{"compound": "CaLaSn6", "space_group": "P4/mmm", "method": "DFT (r2SCAN)", "width of the hyperbolic region [eV]": 0.00, "mean imaginary dielectric constant ε₂ due to interband transitions at wavelengths of 800 to 2500 nm": 66}
{"compound": "BaNdFe2O5", "space_group": "P4/mmm", "method": "r²SCAN+U", "remark": "4f levels left out; 4f moments left out", "∂Eg/∂p [meV/GPa]": 29.7, "calculated change in band gap per unit volumetric strain [eV]": -4.16, "calculated derivative of the smallest direct gap with respect to ln V [eV]": -4.44, "relative change in magnetic moment per unit volumetric strain, (dM/M)/(dV/V)": 0.05, "bulk modulus [GPa]": 140}